DFT results

Crystal & Symmetry & Case & Method & Remark & m$_{h}$* (harmonic average over directions) [m0] \\
\hline
ordered Zr$_{0.5}$Hf$_{0.5}$O$_{2}$ & I4$_{1}$/a & cell parameters taken from ZrGeO$_{4}$ & GGA-PBE & doubtful & 1.260 \\